* beta-Ga2O3 (C2/m), Ni migration by the interstitial mechanism, path: the lowest for long-range travel along one line, charge +2: PBEsol (remark: a rival form or path lies close; the supercell may bias an open shell's anisotropy; not checked against measurements) dE_m/dε for in-plane biaxial strain, (001) plane (ε > 0 in tension) -56 meV/%, strain derivative of the migration barrier for uniaxial stress along [100] (tensile strain positive) -34 meV/%